Simulation summary

CsCl-type TaMo, +3.6% shear strain between [001] and [110] by DFT (PBEsol) → lowest optical phonon at the zone centre (negative if imaginary) 225.3 cm⁻¹
K3TaNb2O9 in Cm by DFT (PBEsol) → mean electron effective mass 0.51 m_e
HfGe4SiN8 in C2/m by rev-vdW-DF2 → theoretical smallest direct gap 0.855 eV
AgCu2Au in P3m1, on the lattice of AgCu2In by DFT (PBEsol) (remark: doubtful) → density of states within about 0.2 eV of the Fermi level 0.294 states/eV per atom
MoTa2 in P-3m1 by PET-OMat-S (machine-learned potential) → volume 17 Å³/atom
SnSiO4 in Cc, +5.4% shear strain between [010] and [001] by HSE06@PBE → theoretical smallest direct gap 4.891 eV
half-Heusler TiNiGe in F-43m by DFT-LDA → bulk modulus 167 GPa
germanium difluoride in P2_12_12_1 by DFT-LDA (remark: doubtful: it includes the strain energy of another functional's geometry) → energy relative to the Pnma structure -21.61 meV/atom